Relaxed structures from a DFT study of interstitial O at the C core of the basal 90° Shockley partial in SiC (P63mc)

They can include metastable forms and reference structures, such as a clean host or a free molecule. Learned potentials proposed many of the starting structures, and made any amorphous part.

The defect in the dipole's cell (C448OSi448, charge -2), relaxed in r2SCAN:
897
Lattice="19.5527 -20.1928 -1.5565 17.7566 20.1928 1.5522 0 0 12.3107" pbc="T T T"
Si 8.911 -2.368 -0.09
C 17.57 -17.969 -0.025
Si 19.362 -17.345 -0.024
C 19.448 -15.451 -0.021
Si 15.936 -14.799 -0.018
Si 21.238 -14.825 -0.023
C 15.969 -12.91 -0.015
C 21.281 -12.922 -0.02
Si 14.206 -12.278 -0.012
Si 19.511 -12.291 -0.017
Si 24.85 -12.312 -0.022
C 14.208 -10.409 -0.009
C 19.523 -10.399 -0.013
C 24.866 -10.399 -0.016
Si 12.432 -9.792 -0.008
Si 17.745 -9.77 -0.01
Si 23.086 -9.758 -0.014
Si 28.434 -9.771 -0.016
C 12.421 -7.925 -0.009
C 17.728 -7.88 -0.007
C 23.081 -7.847 -0.01
C 28.445 -7.838 -0.009
Si 8.888 -7.324 -0.016
Si 14.181 -7.291 -0.005
Si 19.495 -7.244 -0.008
Si 24.862 -7.203 -0.009
Si 30.237 -7.215 -0.018
C 8.889 -5.473 -0.025
C 14.151 -5.428 0
C 19.448 -5.356 -0.005
C 24.836 -5.29 -0.003
C 30.264 -5.295 -0.023
Si 5.423 -4.785 -0.016
Si 10.65 -4.847 -0.007
Si 15.886 -4.754 -0.001
Si 21.21 -4.71 -0.007
Si 32.084 -4.697 -0.016
Si 26.624 -4.623 0.03
C 10.641 -3.015 0.005
C 5.497 -2.901 -0.007
C 15.802 -2.868 0.005
C 21.101 -2.815 -0.009
C 32.163 -2.79 -0.023
Si 14.005 -2.264 0.009
Si 3.785 -2.229 -0.008
Si 19.278 -2.202 -0.002
Si 24.649 -2.118 0.012
Si 30.376 -2.113 -0.033
C 13.809 -0.379 0.02
C 3.954 -0.335 0
C 19.074 -0.317 0.001
C 35.998 -0.308 -0.018
C 26.57 -2.688 0.09
Si 11.948 0.175 0.09
Si 27.171 0.536 0.369
Si 8.525 0.161 1.348
Si 25.083 0.535 1.404
C 20.217 -17.98 1.518
Si 22.026 -17.361 1.518
C 22.109 -15.463 1.517
C 16.801 -15.436 1.519
Si 18.58 -14.811 1.517
Si 23.911 -14.848 1.514
C 13.325 -12.887 1.527
C 18.622 -12.915 1.521
C 23.949 -12.935 1.518
Si 16.856 -12.285 1.523
Si 22.176 -12.296 1.52
C 11.551 -10.414 1.531
C 16.863 -10.404 1.527
C 22.192 -10.395 1.524
C 27.541 -10.414 1.524
Si 9.775 -9.8 1.531
Si 15.087 -9.781 1.531
Si 20.41 -9.764 1.527
Si 25.762 -9.759 1.524
C 9.771 -7.938 1.525
C 15.072 -7.904 1.534
C 20.397 -7.866 1.531
C 25.766 -7.835 1.529
Si 11.538 -7.321 1.531
Si 16.83 -7.261 1.533
Si 22.172 -7.228 1.53
Si 27.553 -7.195 1.534
C 11.525 -5.469 1.534
C 6.268 -5.438 1.524
C 16.787 -5.38 1.538
C 22.128 -5.334 1.532
C 27.561 -5.273 1.545
Si 8.041 -4.843 1.516
Si 13.263 -4.796 1.536
Si 18.536 -4.73 1.535
Si 23.899 -4.679 1.534
Si 29.388 -4.662 1.53
C 8.09 -2.988 1.512
C 2.888 -2.862 1.533
C 13.206 -2.933 1.547
C 18.431 -2.839 1.538
C 23.786 -2.785 1.536
C 29.457 -2.764 1.529
Si 6.409 -2.26 1.511
Si 11.431 -2.298 1.533
Si 16.623 -2.224 1.546
Si 21.948 -2.177 1.534
Si 33.117 -2.179 1.52
C 6.639 -0.37 1.515
C 1.324 -0.316 1.535
C 21.704 -0.295 1.532
C 33.353 -0.286 1.493
Si 3.132 0.305 1.534
Si 19.902 0.324 1.543
Si 35.153 0.332 1.512
Si 29.924 0.39 1.52
C 8.796 2.053 1.511
C 3.328 2.199 1.53
C 19.729 2.218 1.544
Si 10.675 2.63 1.536
Si 5.155 2.803 1.517
Si 16.142 2.805 1.548
Si 21.469 2.864 1.541
Si 31.854 2.89 1.538
C 10.647 4.592 1.539
C 5.232 4.705 1.527
C 16.063 4.7 1.544
C 21.397 4.749 1.546
C 31.918 4.775 1.539
Si 7.045 5.305 1.517
Si 12.438 5.267 1.542
Si 17.831 5.347 1.544
Si 28.425 5.458 1.547
C 7.071 7.229 1.532
C 12.431 7.197 1.543
C 17.797 7.245 1.544
C 23.12 7.285 1.55
C 28.425 7.32 1.544
Si 10.648 7.833 1.539
Si 16.008 7.858 1.544
Si 21.343 7.89 1.547
C 10.657 9.76 1.542
C 16.007 9.756 1.544
C 21.332 9.768 1.545
C 26.646 9.779 1.546
Si 14.229 10.39 1.543
Si 19.562 10.398 1.544
Si 24.872 10.395 1.545
C 14.254 12.3 1.545
C 19.578 12.289 1.543
C 24.872 12.261 1.542
Si 16.044 12.924 1.544
Si 21.356 12.91 1.542
C 16.098 14.819 1.544
C 21.397 14.791 1.542
Si 17.897 15.448 1.543
C 18.002 17.344 1.544
Si 16.255 17.99 1.542
Si 27.665 -2.098 1.605
C 11.242 -0.505 1.597
C 16.41 -0.34 1.562
Si 14.567 0.258 1.581
C 14.375 2.159 1.554
C 30.08 2.284 1.555
C 24.911 2.386 1.551
Si 26.661 2.991 1.601
C 26.664 4.846 1.574
Si 23.146 5.406 1.553
Si 26.651 7.92 1.552
C 28.155 -0.243 1.735
Si 8.937 -2.41 3.024
Si 24.69 -2.122 3.044
O 8.848 -0.629 2.989
C 30.816 -0.254 3.009
C 24.419 -0.239 3
Si 5.804 0.271 3.049
Si 22.562 0.359 3.049
Si 32.558 0.356 3.044
Si 7.881 2.746 3.019
C 17.564 -17.967 3.054
Si 19.356 -17.342 3.054
C 19.444 -15.449 3.056
Si 15.946 -14.785 3.06
Si 21.234 -14.822 3.055
C 15.976 -12.902 3.063
C 21.278 -12.919 3.058
Si 14.208 -12.28 3.068
Si 19.509 -12.29 3.061
Si 24.851 -12.311 3.057
C 14.209 -10.411 3.07
C 19.522 -10.399 3.065
C 24.867 -10.398 3.062
Si 12.434 -9.796 3.069
Si 17.744 -9.77 3.067
Si 23.086 -9.758 3.064
Si 28.435 -9.768 3.065
C 12.425 -7.932 3.068
C 17.727 -7.88 3.072
C 23.081 -7.847 3.067
C 28.445 -7.836 3.073
Si 8.894 -7.333 3.064
Si 14.181 -7.289 3.072
Si 19.494 -7.245 3.07
Si 24.863 -7.203 3.067
Si 30.238 -7.214 3.074
C 8.901 -5.48 3.057
C 14.15 -5.421 3.077
C 19.446 -5.357 3.074
C 24.839 -5.293 3.069
C 30.265 -5.296 3.081
Si 10.656 -4.853 3.07
Si 5.43 -4.779 3.061
Si 15.885 -4.752 3.077
Si 21.208 -4.711 3.071
Si 32.09 -4.704 3.07
Si 26.627 -4.626 3.075
C 10.652 -2.988 3.092
C 5.518 -2.888 3.06
C 15.793 -2.864 3.086
C 21.094 -2.819 3.072
C 32.182 -2.808 3.072
C 26.578 -2.692 3.077
Si 13.994 -2.258 3.088
Si 3.798 -2.229 3.066
Si 19.275 -2.203 3.076
Si 30.414 -2.117 3.065
C 3.987 -0.333 3.07
C 19.061 -0.319 3.075
C 35.988 -0.305 3.063
Si 11.811 0.165 3.146
Si 0.491 0.32 3.075
Si 17.255 0.302 3.087
C 11.647 2.079 3.097
C 6.031 2.164 3.058
C 17.073 2.197 3.083
C 22.358 2.246 3.082
C 32.704 2.251 3.069
C 27.525 2.375 3.147
Si 13.435 2.748 3.091
Si 18.823 2.838 3.08
Si 24.071 2.93 3.101
Si 34.479 2.867 3.066
Si 29.274 2.996 3.09
C 7.931 4.655 3.054
C 13.366 4.658 3.083
C 18.741 4.727 3.082
C 24.031 4.802 3.102
C 29.298 4.848 3.081
Si 9.747 5.253 3.07
Si 15.145 5.317 3.082
Si 20.499 5.373 3.084
Si 25.782 5.447 3.108
Si 31.068 5.434 3.078
C 9.753 7.193 3.078
C 15.117 7.226 3.083
C 20.464 7.263 3.084
C 25.771 7.313 3.094
Si 13.325 7.839 3.08
Si 7.976 7.854 3.073
Si 18.682 7.876 3.082
Si 23.995 7.91 3.088
Si 29.31 7.919 3.084
C 13.331 9.753 3.081
C 18.675 9.764 3.082
C 23.987 9.775 3.084
Si 11.553 10.406 3.08
Si 16.9 10.394 3.082
Si 22.216 10.4 3.083
C 11.571 12.334 3.083
C 16.923 12.293 3.082
C 22.225 12.28 3.081
Si 13.369 12.942 3.082
Si 18.706 12.92 3.082
Si 24.001 12.888 3.079
C 13.414 14.844 3.081
C 18.759 14.809 3.082
Si 20.548 15.439 3.081
Si 15.225 15.461 3.082
C 15.326 17.36 3.08
Si 18.911 17.98 3.084
C 13.737 -0.382 3.158
Si 27.875 0.562 3.44
Si 8.416 0.19 4.475
Si 29.967 0.537 4.467
C 8.786 2.055 4.52
C 20.214 -17.978 4.589
Si 22.022 -17.357 4.59
C 22.107 -15.46 4.591
C 16.799 -15.438 4.598
Si 18.578 -14.811 4.597
Si 23.909 -14.845 4.589
C 13.322 -12.894 4.606
C 18.621 -12.916 4.6
C 23.947 -12.933 4.594
Si 16.856 -12.285 4.603
Si 22.175 -12.295 4.597
C 11.552 -10.414 4.609
C 16.862 -10.404 4.607
C 22.192 -10.394 4.602
C 27.54 -10.412 4.601
Si 9.776 -9.804 4.609
Si 15.087 -9.779 4.609
Si 20.411 -9.763 4.604
Si 25.763 -9.757 4.602
C 9.773 -7.945 4.603
C 15.071 -7.9 4.612
C 20.399 -7.863 4.608
C 25.765 -7.832 4.607
Si 11.541 -7.33 4.606
Si 16.83 -7.26 4.611
Si 22.175 -7.226 4.607
Si 27.548 -7.185 4.612
C 11.53 -5.477 4.607
C 6.274 -5.44 4.599
C 16.786 -5.379 4.615
C 22.135 -5.329 4.609
C 27.539 -5.249 4.624
Si 8.047 -4.852 4.593
Si 13.266 -4.806 4.617
Si 18.536 -4.73 4.613
Si 23.911 -4.672 4.607
Si 29.343 -4.612 4.607
C 8.1 -2.981 4.567
C 2.897 -2.858 4.607
C 13.214 -2.929 4.631
C 18.43 -2.839 4.616
C 23.821 -2.769 4.599
C 29.339 -2.636 4.601
Si 6.407 -2.28 4.602
Si 16.627 -2.222 4.622
Si 21.961 -2.175 4.603
Si 33.127 -2.18 4.601
C 6.632 -0.378 4.612
C 1.352 -0.316 4.614
C 16.433 -0.337 4.631
C 21.708 -0.295 4.579
C 33.352 -0.287 4.598
Si 3.179 0.302 4.625
Si 14.611 0.271 4.644
Si 19.905 0.325 4.601
Si 35.149 0.334 4.604
Si 25.123 0.385 4.6
C 3.348 2.196 4.615
C 14.401 2.169 4.626
C 19.725 2.218 4.617
C 24.959 2.284 4.633
C 30.137 2.387 4.618
Si 10.691 2.656 4.608
Si 5.18 2.792 4.615
Si 16.159 2.813 4.622
Si 21.464 2.865 4.618
Si 31.887 2.933 4.611
C 10.648 4.602 4.617
C 5.24 4.698 4.611
C 16.071 4.707 4.62
C 21.395 4.751 4.622
C 26.662 4.833 4.649
C 31.937 4.804 4.614
Si 7.05 5.301 4.602
Si 12.446 5.275 4.619
Si 17.837 5.351 4.62
Si 23.14 5.419 4.628
Si 28.425 5.447 4.63
C 7.073 7.227 4.611
C 12.432 7.202 4.621
C 17.8 7.248 4.621
C 23.117 7.293 4.627
C 28.426 7.314 4.625
Si 10.649 7.84 4.615
Si 16.011 7.861 4.619
Si 21.341 7.894 4.623
Si 26.652 7.919 4.63
C 10.658 9.764 4.619
C 16.008 9.759 4.62
C 21.332 9.772 4.622
C 26.647 9.777 4.623
Si 14.23 10.394 4.619
Si 19.562 10.4 4.621
Si 24.873 10.395 4.622
C 14.253 12.304 4.62
C 19.58 12.291 4.62
C 24.874 12.263 4.618
Si 16.044 12.925 4.62
Si 21.359 12.913 4.62
C 16.098 14.82 4.62
C 21.404 14.796 4.619
Si 17.897 15.45 4.62
C 18.001 17.347 4.622
Si 16.252 17.991 4.62
Si 11.445 -2.381 4.663
Si 27.385 -2.068 4.672
Si 26.668 2.973 4.675
C 26.897 -0.236 4.798
C 11.045 -0.556 4.868
C 9.522 -0.566 5.656
C 17.567 -17.969 6.128
Si 19.358 -17.344 6.128
C 19.446 -15.45 6.133
Si 15.936 -14.799 6.138
Si 21.235 -14.823 6.131
C 15.97 -12.911 6.141
C 21.279 -12.92 6.135
Si 14.206 -12.279 6.143
Si 19.51 -12.29 6.138
Si 24.852 -12.312 6.132
C 14.208 -10.41 6.146
C 19.522 -10.399 6.142
C 24.867 -10.398 6.139
Si 12.434 -9.795 6.149
Si 17.745 -9.769 6.145
Si 23.086 -9.758 6.141
Si 28.435 -9.768 6.141
C 12.423 -7.929 6.15
C 17.729 -7.879 6.148
C 23.081 -7.847 6.145
C 28.445 -7.836 6.146
Si 8.891 -7.339 6.141
Si 19.496 -7.244 6.147
Si 24.862 -7.202 6.146
Si 30.238 -7.214 6.137
C 8.902 -5.493 6.129
C 19.449 -5.356 6.15
C 30.263 -5.295 6.132
Si 5.428 -4.795 6.139
Si 21.211 -4.71 6.148
Si 32.084 -4.697 6.14
C 5.512 -2.915 6.13
C 21.103 -2.815 6.145
C 32.162 -2.79 6.132
Si 9.001 -2.388 6.085
Si 3.806 -2.234 6.149
Si 30.376 -2.113 6.122
C 24.241 -0.264 6.104
C 35.999 -0.307 6.132
C 30.636 -0.221 6.074
Si 0.488 0.321 6.14
Si 22.497 0.349 6.13
Si 32.49 0.367 6.116
C 32.691 2.252 6.148
Si 7.95 2.715 6.115
Si 34.473 2.864 6.147
C 7.951 4.642 6.131
Si 14.18 -7.288 6.153
C 14.148 -5.416 6.159
C 24.836 -5.289 6.152
Si 10.664 -4.892 6.162
Si 15.888 -4.754 6.157
Si 26.624 -4.623 6.185
C 10.683 -3.07 6.18
C 15.8 -2.865 6.163
C 26.57 -2.688 6.245
Si 14.011 -2.261 6.173
Si 19.282 -2.201 6.151
Si 24.649 -2.119 6.167
C 13.812 -0.374 6.19
C 4.042 -0.34 6.176
C 19.084 -0.316 6.151
Si 5.914 0.246 6.221
Si 12.003 0.209 6.242
Si 17.27 0.306 6.162
C 6.083 2.148 6.159
C 11.696 2.11 6.152
C 17.077 2.2 6.163
C 22.348 2.245 6.153
C 27.513 2.353 6.226
Si 13.47 2.779 6.157
Si 18.828 2.838 6.16
Si 24.065 2.935 6.155
Si 29.266 2.945 6.173
C 13.382 4.679 6.159
C 18.743 4.728 6.16
C 24.028 4.803 6.16
C 29.291 4.817 6.167
Si 9.758 5.27 6.151
Si 15.158 5.328 6.158
Si 20.501 5.373 6.162
Si 25.782 5.445 6.182
Si 31.061 5.422 6.156
C 9.756 7.204 6.154
C 15.124 7.234 6.159
C 20.465 7.263 6.162
C 25.77 7.311 6.17
Si 13.332 7.848 6.156
Si 7.976 7.858 6.151
Si 18.683 7.877 6.16
Si 23.995 7.909 6.166
Si 29.311 7.919 6.161
C 13.334 9.757 6.157
C 18.675 9.765 6.159
C 23.987 9.775 6.161
Si 11.556 10.404 6.158
Si 16.9 10.395 6.159
Si 22.217 10.399 6.16
C 11.576 12.324 6.161
C 16.923 12.295 6.159
C 22.226 12.279 6.158
Si 13.372 12.94 6.161
Si 18.707 12.92 6.159
Si 24.002 12.885 6.156
C 13.419 14.841 6.163
C 18.761 14.81 6.158
Si 20.551 15.439 6.158
Si 15.228 15.46 6.16
C 15.331 17.359 6.159
Si 18.918 17.981 6.16
Si 27.171 0.536 6.525
Si 9.425 0.21 7.438
C 8.12 -2.985 7.627
C 33.351 -0.286 7.645
Si 25.082 0.534 7.56
C 8.981 2.116 7.588
C 20.212 -17.981 7.666
Si 22.022 -17.361 7.663
C 22.108 -15.462 7.668
C 16.801 -15.437 7.675
Si 18.58 -14.811 7.673
Si 23.911 -14.847 7.663
C 13.325 -12.888 7.683
C 18.622 -12.916 7.677
C 23.949 -12.935 7.67
Si 16.856 -12.285 7.679
Si 22.176 -12.296 7.674
C 11.551 -10.415 7.688
C 16.863 -10.405 7.683
C 22.192 -10.395 7.679
C 27.54 -10.414 7.678
Si 9.775 -9.803 7.688
Si 15.087 -9.782 7.685
Si 20.41 -9.764 7.682
Si 25.763 -9.759 7.679
C 9.771 -7.944 7.682
C 15.073 -7.904 7.688
C 20.398 -7.866 7.686
C 25.766 -7.835 7.684
Si 11.539 -7.329 7.695
Si 16.831 -7.262 7.688
Si 22.172 -7.229 7.685
Si 27.553 -7.194 7.689
C 11.526 -5.481 7.703
C 6.274 -5.44 7.678
C 16.789 -5.38 7.692
C 22.128 -5.334 7.687
C 27.561 -5.273 7.701
Si 8.056 -4.828 7.661
Si 13.255 -4.794 7.7
Si 18.539 -4.731 7.69
Si 23.899 -4.679 7.689
Si 29.388 -4.662 7.686
C 2.886 -2.869 7.676
C 13.199 -2.908 7.71
C 18.437 -2.84 7.691
C 23.786 -2.785 7.691
C 29.457 -2.764 7.685
Si 6.408 -2.348 7.685
Si 11.42 -2.325 7.722
Si 16.634 -2.223 7.7
Si 21.95 -2.178 7.689
Si 33.116 -2.179 7.674
C 1.321 -0.317 7.673
C 16.442 -0.337 7.703
C 21.707 -0.295 7.687
Si 3.13 0.303 7.676
Si 14.629 0.275 7.725
Si 19.907 0.325 7.697
Si 35.151 0.332 7.663
Si 29.923 0.39 7.675
C 3.334 2.198 7.678
C 14.396 2.172 7.707
C 19.73 2.219 7.699
C 30.079 2.284 7.71
C 24.911 2.386 7.707
Si 5.17 2.799 7.676
Si 10.764 2.753 7.683
Si 16.158 2.816 7.703
Si 21.47 2.865 7.697
Si 31.854 2.89 7.693
C 5.237 4.704 7.678
C 10.691 4.661 7.691
C 16.071 4.71 7.7
C 21.398 4.75 7.702
C 26.664 4.846 7.729
C 31.918 4.775 7.694
Si 7.052 5.3 7.67
Si 12.469 5.307 7.698
Si 17.838 5.352 7.699
Si 23.147 5.406 7.708
Si 28.425 5.458 7.703
C 7.074 7.228 7.684
C 12.444 7.222 7.697
C 17.8 7.249 7.699
C 23.12 7.285 7.705
C 28.426 7.32 7.7
Si 10.653 7.842 7.696
Si 16.012 7.863 7.699
Si 21.343 7.891 7.701
Si 26.651 7.919 7.707
C 10.658 9.765 7.697
C 16.009 9.76 7.698
C 21.333 9.769 7.699
C 26.646 9.777 7.702
Si 14.23 10.393 7.699
Si 19.562 10.398 7.699
Si 24.872 10.394 7.7
C 14.254 12.302 7.7
C 19.579 12.289 7.698
C 24.872 12.26 7.695
Si 16.044 12.924 7.699
Si 21.357 12.908 7.697
C 16.098 14.819 7.698
C 21.401 14.788 7.694
Si 17.897 15.448 7.697
C 18.002 17.344 7.695
Si 16.255 17.99 7.695
Si 27.665 -2.098 7.761
C 6.695 -0.5 7.812
C 11.197 -0.428 7.782
Si 26.661 2.991 7.756
C 28.155 -0.243 7.891
C 8.135 -0.448 8.562
Si 7.933 2.7 9.148
C 17.565 -17.969 9.209
Si 19.357 -17.345 9.208
C 19.445 -15.451 9.211
Si 15.947 -14.786 9.216
Si 21.236 -14.824 9.208
C 15.976 -12.903 9.219
C 21.28 -12.921 9.213
Si 14.208 -12.28 9.223
Si 19.51 -12.291 9.216
Si 24.854 -12.316 9.21
C 14.209 -10.411 9.225
C 19.522 -10.4 9.221
C 24.868 -10.401 9.217
Si 12.434 -9.796 9.227
Si 17.744 -9.771 9.223
Si 23.087 -9.759 9.219
Si 28.434 -9.77 9.22
C 12.425 -7.933 9.229
C 17.728 -7.881 9.226
C 23.081 -7.848 9.223
C 28.445 -7.837 9.229
Si 8.89 -7.326 9.218
Si 14.181 -7.29 9.226
Si 19.495 -7.246 9.225
Si 24.863 -7.204 9.223
Si 30.238 -7.215 9.23
C 8.891 -5.481 9.207
C 14.152 -5.423 9.227
C 19.448 -5.358 9.229
C 24.839 -5.293 9.225
C 30.265 -5.296 9.237
Si 5.418 -4.803 9.221
Si 10.63 -4.824 9.223
Si 15.888 -4.754 9.232
Si 21.209 -4.712 9.227
Si 32.091 -4.704 9.226
Si 26.627 -4.626 9.23
C 10.615 -2.969 9.229
C 5.488 -2.934 9.216
C 15.805 -2.866 9.236
C 21.096 -2.82 9.227
C 32.183 -2.809 9.227
C 26.578 -2.692 9.233
Si 3.783 -2.242 9.214
Si 19.278 -2.203 9.232
Si 24.69 -2.122 9.2
Si 30.414 -2.117 9.221
C 3.917 -0.345 9.211
C 19.068 -0.319 9.23
C 30.817 -0.254 9.165
C 35.982 -0.306 9.211
C 24.418 -0.239 9.156
Si 5.717 0.244 9.218
Si 0.482 0.318 9.218
Si 17.265 0.304 9.243
Si 22.561 0.359 9.206
Si 32.559 0.355 9.199
C 6.043 2.141 9.191
C 11.677 2.115 9.243
C 17.074 2.199 9.242
C 22.357 2.246 9.238
C 32.704 2.25 9.225
Si 18.825 2.839 9.238
Si 34.479 2.866 9.221
Si 29.274 2.996 9.245
C 7.946 4.638 9.187
C 13.38 4.678 9.239
C 18.742 4.728 9.239
C 29.298 4.847 9.237
Si 9.754 5.263 9.227
Si 15.155 5.327 9.241
Si 20.5 5.374 9.24
Si 31.068 5.433 9.234
C 9.755 7.2 9.233
C 15.123 7.234 9.238
C 20.465 7.263 9.239
C 25.771 7.312 9.25
Si 13.331 7.848 9.24
Si 7.977 7.853 9.227
Si 18.683 7.876 9.239
Si 23.996 7.909 9.244
Si 29.31 7.918 9.24
C 13.333 9.759 9.239
C 18.675 9.764 9.238
C 23.987 9.774 9.239
Si 11.553 10.408 9.238
Si 16.9 10.394 9.238
Si 22.217 10.399 9.238
C 11.571 12.335 9.239
C 16.922 12.293 9.237
C 22.225 12.278 9.236
Si 13.369 12.942 9.238
Si 18.705 12.918 9.237
Si 24.003 12.888 9.235
C 13.414 14.844 9.236
C 18.757 14.806 9.235
Si 20.547 15.432 9.233
Si 15.225 15.461 9.236
C 15.325 17.36 9.233
Si 18.911 17.978 9.231
Si 14.012 -2.262 9.253
Si 8.894 -2.18 9.267
C 13.815 -0.375 9.26
Si 11.986 0.212 9.304
C 27.525 2.374 9.302
Si 13.456 2.776 9.251
Si 24.071 2.93 9.257
C 24.031 4.802 9.257
Si 25.782 5.447 9.264
Si 27.875 0.562 9.596
Si 8.289 0.202 10.437
Si 29.968 0.536 10.623
C 20.215 -17.981 10.745
Si 22.023 -17.36 10.741
C 22.109 -15.463 10.745
Si 23.912 -14.848 10.739
C 23.949 -12.936 10.748
Si 8.023 -4.84 10.732
C 8.03 -3.011 10.719
C 6.47 -0.397 10.735
C 21.706 -0.295 10.737
C 8.756 2.09 10.701
Si 5.172 2.792 10.742
Si 7.056 5.283 10.746
C 16.8 -15.439 10.754
Si 18.58 -14.813 10.752
C 13.322 -12.894 10.762
C 18.622 -12.917 10.755
Si 16.857 -12.285 10.759
Si 22.177 -12.297 10.752
C 11.55 -10.413 10.765
C 16.863 -10.404 10.762
C 22.192 -10.396 10.757
C 27.539 -10.417 10.755
Si 9.775 -9.798 10.765
Si 15.088 -9.78 10.763
Si 20.411 -9.764 10.759
Si 25.763 -9.76 10.757
C 9.769 -7.938 10.759
C 15.073 -7.903 10.765
C 20.399 -7.864 10.763
C 25.765 -7.834 10.762
Si 11.535 -7.314 10.761
Si 16.831 -7.261 10.766
Si 22.175 -7.226 10.762
Si 27.548 -7.186 10.768
C 6.257 -5.456 10.759
C 11.521 -5.46 10.759
C 16.788 -5.381 10.77
C 22.135 -5.329 10.765
C 27.539 -5.249 10.78
Si 13.269 -4.807 10.77
Si 18.537 -4.731 10.768
Si 23.91 -4.672 10.762
Si 29.343 -4.612 10.762
C 13.226 -2.953 10.778
C 2.886 -2.866 10.76
C 18.434 -2.84 10.771
C 23.82 -2.769 10.754
C 29.34 -2.636 10.757
Si 11.447 -2.361 10.779
Si 6.364 -2.277 10.75
Si 16.63 -2.224 10.778
Si 21.96 -2.175 10.76
Si 33.128 -2.18 10.757
Si 27.385 -2.068 10.827
C 9.798 -0.678 10.842
C 11.292 -0.53 10.829
C 1.317 -0.318 10.762
C 16.439 -0.339 10.782
C 33.354 -0.288 10.754
Si 3.124 0.299 10.764
Si 14.619 0.271 10.802
Si 19.902 0.324 10.76
Si 35.152 0.332 10.759
Si 25.122 0.385 10.756
C 3.334 2.194 10.755
C 14.394 2.169 10.787
C 19.724 2.217 10.775
C 24.959 2.284 10.788
C 30.138 2.387 10.773
Si 10.659 2.637 10.765
Si 16.153 2.812 10.783
Si 21.462 2.864 10.774
Si 31.888 2.933 10.767
Si 26.668 2.972 10.83
C 10.645 4.599 10.769
C 5.238 4.698 10.753
C 16.07 4.706 10.779
C 21.394 4.751 10.778
C 26.662 4.832 10.805
C 31.938 4.804 10.77
Si 12.439 5.272 10.776
Si 17.836 5.35 10.779
Si 23.14 5.419 10.784
Si 28.425 5.447 10.786
C 7.075 7.218 10.762
C 12.432 7.202 10.774
C 17.799 7.248 10.778
C 23.116 7.293 10.782
C 28.426 7.313 10.781
Si 10.648 7.836 10.774
Si 16.011 7.861 10.778
Si 21.341 7.893 10.779
Si 26.652 7.919 10.786
C 10.657 9.762 10.775
C 16.008 9.758 10.777
C 21.331 9.769 10.777
C 26.646 9.777 10.78
Si 14.23 10.393 10.778
Si 19.56 10.397 10.777
Si 24.872 10.394 10.778
C 14.253 12.303 10.777
C 19.575 12.286 10.775
C 24.872 12.26 10.774
Si 16.043 12.924 10.776
Si 21.353 12.905 10.775
C 16.097 14.819 10.775
C 21.392 14.782 10.772
Si 17.896 15.448 10.774
C 18 17.346 10.772
Si 16.251 17.99 10.772
C 26.897 -0.236 10.954
C 8.918 -0.58 12.113
C 30.638 -0.221 12.23
C 24.24 -0.264 12.26
Si 0.485 0.319 12.302
Si 5.784 0.262 12.294
Si 17.253 0.301 12.327
Si 22.496 0.349 12.286
Si 32.492 0.366 12.272
C 11.646 2.084 12.315
C 6.024 2.156 12.29
C 17.07 2.196 12.322
C 22.348 2.245 12.308
C 32.693 2.252 12.304
Si 7.884 2.701 12.254
Si 13.428 2.755 12.319
Si 18.822 2.835 12.317
Si 24.065 2.934 12.311
Si 29.266 2.945 12.328
Si 34.476 2.863 12.303
C 7.934 4.637 12.296
C 13.367 4.663 12.315
C 18.741 4.725 12.317
C 24.028 4.803 12.316
C 29.291 4.817 12.323
Si 9.744 5.245 12.307
Si 15.145 5.318 12.316
Si 20.499 5.372 12.318
Si 25.782 5.445 12.337
Si 31.061 5.423 12.312
C 9.753 7.191 12.311
C 15.118 7.226 12.315
C 20.464 7.262 12.318
C 25.77 7.311 12.326
Si 7.976 7.849 12.304
Si 13.326 7.837 12.315
Si 18.682 7.875 12.317
Si 23.995 7.909 12.322
Si 29.31 7.921 12.317
C 13.332 9.751 12.315
C 18.674 9.763 12.316
C 23.987 9.774 12.318
Si 11.555 10.401 12.315
Si 16.9 10.393 12.316
Si 22.215 10.396 12.316
C 11.576 12.323 12.317
C 16.921 12.293 12.315
C 22.221 12.273 12.314
Si 13.371 12.939 12.318
Si 18.705 12.918 12.314
Si 23.996 12.88 12.313
C 13.42 14.84 12.319
C 18.756 14.807 12.314
Si 20.546 15.434 12.312
Si 15.228 15.46 12.316
C 15.333 17.359 12.315
Si 18.909 17.978 12.313
C 27.514 2.353 12.381
